1. rhombohedral lanthanum indium gallium oxide (La₂InGaO₆) (R3̄, rhombohedral): r2SCAN electron effective mass m* 0.53 m0
2. tetragonal niobium silicide (Nb₃Si₂) (P4/mbm, tetragonal): PBEsol phonon-induced electrical resistivity parallel to the basal plane at 300 K 37.14 micro-ohm cm, c-axis resistivity due to electron-phonon scattering at 300 K 86.23 micro-ohm cm, electron-phonon coupling strength λ 0.686, mean free path l_e of conduction electrons at 300 K 2.974 nm
3. YTl2BiSeS3 (Pm): HSE06 (remark: doubtful: it includes the strain energy of another functional's geometry) mixing energy relative to YTl₂BiS₄ and YTl₂BiSe₄ in the P2/m structure 8.659 meV/atom
4. trigonal Li₂Nb₂Se₃Te (P3m1, trigonal): PBEsol ΔH_f -1.01 eV per atom
5. tetragonal Ti₂W intermetallic (I4/mmm, tetragonal), biaxial ε_∥ = -1.5%, (001) plane: PBEsol volume 15.9 Å^3/atom
6. tetragonal Sr₂SbBr (P4/mmm, tetragonal): SOGGA stiffness matrix element C44 12.25 GPa, VRH Poisson's ratio 0.246, polycrystalline longitudinal elastic wave velocity v_l 3.526 km s⁻¹, speed of sound (shear waves, polycrystal) 2.047 km s⁻¹, Debye temperature from elastic wave velocities 208.4 K
7. tetragonal cesium lithium manganese telluride (CsLiMnTe₂) (I4̄m2, tetragonal), biaxial ε_∥ = +1.6%, (001) plane: HSEsol (remark: not the ground state) magnetic moment 1.00 Bohr magnetons per atom
8. monoclinic Fe₅Ga intermetallic (C2/m, monoclinic), [010] axis strained uniaxially by +0.8%: HSE06 calculated bandgap energy 0.00 eV
9. orthorhombic MoNi₅ intermetallic (Cmmm, orthorhombic), P = 4 GPa: PBEsol minimum optical phonon frequency ω_min at the Γ point (imaginary modes negative) 177.1 cm-1
10. rhombohedral AuGaSSe (R3m, rhombohedral), constrained to the InGaSSe lattice: optB88-vdW density of states within about 0.2 eV of the Fermi energy 0.602 states/eV per atom
11. orthorhombic lutetium zinc antimonide (Lu₂ZnSb) (Amm2, orthorhombic): LDA ΔH_f -0.64 eV per atom
12. tetragonal Li₄OBr₂ (I4/mmm, tetragonal), [110] axis strained uniaxially by +1.5%: HSE06 (remark: without LO-TO splitting) highest optical phonon frequency at Γ 539 cm-1
13. C15 NbCr₂ (Fd3̄m, cubic), under uniaxial strain of +2.4% in the [110] direction, other dimensions fixed: r2SCAN average distance from each atom to its closest neighbor 2.590 Å, minimum first-shell distance around Cr 2.444 Å, longest Cr bond length in the first coordination shell 2.503 Å
14. monoclinic indium gallium aluminum phosphide (InGa₂Al₂P₅) (Cm, monoclinic): PBEsol directional harmonic mean hole mass ⟨1/m_h*⟩⁻¹ 0.424 m0, isotropic shear modulus μ (Hill approximation) 44.91 GPa, E_VRH 113.8 GPa, VRH Poisson's ratio 0.267, Vickers hardness H_V from an empirical formula 6.781 GPa
15. orthorhombic WMoSiN (Pmm2, orthorhombic): optB88-vdW ΔH_f -0.18 eV per atom
16. tetragonal strontium lead phosphide (SrPbP) (P4/nmm, tetragonal), P = 4.5 GPa: N12 density of states within about 0.2 eV of the Fermi energy 0.234 states/eV per atom